Simulation summary

| formula | theory | remark | standard deviation over sites of the reaction energy of filling the O vacancy (from ½Cl2, charge +2 when empty and +1 when filled, Fermi level at the conduction band minimum) [eV] |
|---|---|---|---|
| amorphous indium gallium oxide (1:5 In:Ga) with one O replaced by Cl | HSE06 (relaxed in HSE06) | a learned potential made the glass; not checked against measurements; the sites that gave a value needn't be typical | 0.71 |